Computed values

Q: What does HSE give for Ba2ZrTiO6 [Fm-3m]?
A: The formation energy is -3.32 eV per atom.

Task: estimate the r2SCAN+rVV10 result for Li3In2I5 [C2/m, no. 12].
Answer: density 4.46 g/cm³, energy above competing phases 31 meV/atom and cohesive energy 2.74 eV/atom

Task: estimate the r²SCAN result for CsAu [C2/c].
Answer: net magnetic moment 0.00 μB per atom

Q: What does GGA-PBE give for La5Ni4P5 [R-3m, no. 166]?
A: The net magnetic moment is 0.00 μB per atom.

Q: What does r2SCAN+rVV10 give for alpha-Bi2Se3?
A: The net magnetic moment is 0.00 μB per atom.

Task: estimate the r²SCAN result for Ca3Mn4O8 [C2, no. 5].
Answer: largest atomic moment 4.10 μB, magnetisation 0.00 T and lead of parallel spins over the best other order -29.8 meV per magnetic atom

Q: What does r²SCAN give for ZrNi2Cu [Pmmn, no. 59]?
A: The shear modulus is 54 GPa and the Young's modulus is 148 GPa.

Q: What does r2SCAN+rVV10 give for Ba2Sr2As2Te [P63/mmc, no. 194]?
A: The net magnetic moment is 0.00 μB per atom.

Task: estimate the r2SCAN+rVV10 result for CsRuO3F3 [R3, no. 146].
Answer: formation energy -1.61 eV per atom

Task: estimate the PET-MAD, harmonic (on a structure that the potential relaxed and DFT didn't) result for MgAgSb [C2/m, no. 12].
Answer: lowest optical phonon at Γ (negative if imaginary) by a learned potential 19 cm⁻¹, highest phonon at Γ without the LO shift by a learned potential 233 cm⁻¹, lowest phonon among the waves that double the cell (negative if imaginary) by a learned potential 10 cm⁻¹, most imaginary phonon (negative, or 0 if there is none) by a learned potential 0 cm⁻¹, top of the phonon spectrum by a learned potential 233 cm⁻¹ and mean phonon frequency by a learned potential 117 cm⁻¹

Q: What does GGA-PBE give for CaCu4P2 [R-3m, no. 166]?
A: The net magnetic moment is 0.00 μB per atom.

Task: estimate the r²SCAN result for KVSe2 [R-3m].
Answer: volume 23.9 Å³ per atom

Task: estimate the r²SCAN result for NbSiSe4Br4 [P-1, no. 2].
Answer: volume 33.2 Å³ per atom

Task: estimate the r²SCAN result for NaPb2PdF11 [Cm, no. 8].
Answer: volume 15.5 Å³ per atom

Q: What does r2SCAN+rVV10 give for Rb4CuO2I2 [Fmmm, no. 69]?
A: The largest atomic moment is 0.58 μB, the magnetisation is 0.00 T and the lead of parallel spins over the best other order is -8 meV per magnetic atom.

Task: estimate the r²SCAN result for MnFe2B4 [Immm, no. 71].
Answer: density 6.28 g/cm³, energy above competing phases 31 meV/atom, cohesive energy 5.61 eV/atom and states at Fermi level 0.26 per eV per atom